With r²SCAN+rVV10, we obtain for Al2IrO6 [P42/mnm] a calculated band gap of 0.0 eV.
With r2SCAN, we obtain for Bi15Sc16RuS48 [R3] (remark: the magnetic order is undecided) a net spin moment of 0.1 μB per atom.
Calculations on Cu7Be [Fm-3m] with r2SCAN yield a heat of formation of 0.0 eV per atom.
With HSEsol, we obtain for Li2Cd2W2O9 [P-3c1] a heat of formation of -1.9 eV per atom.
With r2SCAN, we obtain for Ag2SiSe3 [Cmc21] a net spin moment of 0.0 μB per atom.
With r2SCAN, we obtain for Rb2CdO2 [Pbcn] an atomic volume of 21 Å^3/atom.
Calculations on ZrB [R-3m] with r²SCAN+rVV10 yield a volumetric mass density of 6.13 g cm⁻³, an energy above the convex hull of competing phases of 40 meV/atom, an atomization energy per atom of 6.91 eV per atom and a DOS at E_F of 0.30 per eV per atom. Experiment gives ZrB (NaCl type, Fm-3m) a density of 6.5 g/cm³.
Calculations on KCaAsTe3 [P21/c] with r²SCAN+rVV10 yield a net spin moment of 0.0 μB per atom.